Computed values

When tin tantalum selenide (SnTaSe4) [C2/m, No. 12] is calculated with rev-vdW-DF2, the density of states within about 0.2 eV of the Fermi level is 0.387 states/eV per atom.
We ran r2SCAN on PdS [P63/mmc] (+1% biaxial strain in the (0001) plane) and found that its density of states within about 0.2 eV of the Fermi level is 0.514 states/eV per atom, its energy relative to the unstrained cell is 1.647 meV/atom and its mean in-plane stress, positive in tension is 1.606 GPa.
When the Pt-Ga-Sn compound Pt6GaSn [Fm-3m, No. 225] (at 3 GPa) is calculated with PBEsol, the density of states within about 0.2 eV of the Fermi level is 0.486 states/eV per atom.
We ran PBEsol on yttrium uranium oxide (YUO4) [P4/mmm, No. 123] (+0.8% biaxial strain in the (001) plane) (remark: doubtful) and found that its density of states within about 0.2 eV of the Fermi level is 0.819 states/eV per atom and its spin polarisation near the Fermi level is 97.49 %.
We ran BLYP on B2 GaCo [Pm-3m, No. 221] (+3.6% uniaxial strain along [001], other dimensions held) and found that its density of states within about 0.2 eV of the Fermi level is 0.714 states/eV per atom, its mean Fermi velocity is 2.628 10⁵ m/s, its energy relative to the unstrained cell is 5.388 meV/atom and its uniaxial stress, positive in tension is 4.894 GPa.
We ran rVV10 on Ti2TaS2Se4 [Cm, No. 8] and found that its density of states within about 0.2 eV of the Fermi level is 0.480 states/eV per atom.
We ran LDA on Pb2TaO4 [I4/mmm] (on the lattice of Ba2TaO4) and found that its density of states within about 0.2 eV of the Fermi level is 0.409 states/eV per atom.
We ran TPSS on the Mg-Sc-Ni compound MgSc3Ni2 [P4/mmm, No. 123] and found that its density of states within about 0.2 eV of the Fermi level is 0.785 states/eV per atom.